Crystal  Symmetry  Functional  Result
HfPd₂Bi  No. 123  r2SCAN meta-GGA  per-atom electron population of the occupied Bi(6p) states 3.3; Bi 6p-band center vs. EF (occupied states) -3.68 eV
Y₂ScPtAu₂In₃  No. 38  r2SCAN meta-GGA  interband ε2 at 3 eV 13; interband ε2 at 5 eV 7.3
Lu  No. 194  r2SCAN meta-GGA  ωp 3.61 eV; root mean square (RMS) electron velocity on the Fermi surface 4.29 ×10⁵ m/s; electrical resistivity times electron MFP 16.5 ×10⁻¹⁶ Ω m²; ħω_p,min 3.39 eV; largest principal value of ωp 4.01 eV; product of bulk resistivity and mean free path (ρ0λ) along the optimal axis 13.1 ×10⁻¹⁶ Ω m²
CuP₄O₁₁  No. 2  r2SCAN meta-GGA  energy separation to the next valence band of the same spin 0.00 eV; separation of the valence-band edges of the two spin channels 0.72 eV
BaSm2Te4  Pnma  r²SCAN+rVV10  modulus of rigidity 20.3 GPa; E 52.3 GPa; Poisson ratio (ν) 0.29; density 6.16 g/cm³; bulk modulus under hydrostatic loading 40.9 GPa; Ranganathan–Ostoja-Starzewski anisotropy index 0.21
SrPd₉Ge₃  No. 12  r2SCAN meta-GGA  mean Bader basin volume V_Bader of Sr 16.7 Å3; mean Bader basin volume V_Bader of Pd 17.3 Å3; mean Bader basin volume V_Bader of Ge 13.6 Å3
Sc₁₂C₅N  No. 12  r2SCAN meta-GGA  single-crystal elastic constant C44 14.2 GPa; single-crystal elastic constant C55 14.5 GPa; single-crystal elastic constant C66 78.0 GPa; single-crystal elastic constant C15 12.0 GPa; single-crystal elastic constant C25 -11.9 GPa; single-crystal elastic constant C35 0.0 GPa
Li₄Sr₃Si₂N₆  No. 12  r2SCAN meta-GGA  hydrostatic pressure coefficient of the energy gap 9.2 meV/GPa; calculated band-gap deformation potential dE_g/d ln V -0.90 eV; calculated dE_g^dir/d ln V -0.97 eV; bulk modulus under hydrostatic loading 97.4 GPa
La₂Au₄SnSb  No. 164  r2SCAN meta-GGA  unscreened free-carrier plasma energy ħω_p 3.60 eV; smallest eigenvalue of the unscreened plasma frequency tensor 2.95 eV; lowest plasmon frequency 12.38 eV; plasmonic figure of merit −ε′/ε″ at 633 nm 0.25; opaque-surface solar absorptance α_sol 43 %; light transmittance τv of a 10 nm layer 31 %
La₂Mg₅Zn₁₂  No. 166  r2SCAN meta-GGA  unscreened free-carrier plasma energy ħω_p 3.71 eV; smallest eigenvalue of the unscreened plasma frequency tensor 3.57 eV; lowest plasmon frequency 11.93 eV; plasmonic figure of merit −ε′/ε″ at 633 nm 0.43; opaque-surface solar absorptance α_sol 31 %; light transmittance τv of a 10 nm layer 16 %
CaBrCl  No. 11  r²SCAN+rVV10  shortest Ca–Cl distance 2.74 Å; shortest Ca–Br distance 2.89 Å
ZnAlF5·2H2O  Imma  r2SCAN meta-GGA  hydrostatic pressure coefficient of the energy gap 28.6 meV/GPa; calculated band-gap deformation potential dE_g/d ln V -2.06 eV; calculated dE_g^dir/d ln V -3.04 eV; bulk modulus under hydrostatic loading 71.9 GPa
LaCuZn  No. 62  r2SCAN meta-GGA  ε1 at 633 nm -8.8; absorptive part ε2 of the complex permittivity for 633 nm light 16
Y₂PdPt₉  No. 123  r2SCAN meta-GGA  ε1 at 633 nm 0.23; absorptive part ε2 of the complex permittivity for 633 nm light 20
Y₂Ni₃PdGa₄  No. 115  r2SCAN meta-GGA  ε1 at 633 nm -5.4; absorptive part ε2 of the complex permittivity for 633 nm light 14
cryolite-type K₃YF₆  No. 14  r2SCAN meta-GGA  splitting of the top two valence bands 0.00 eV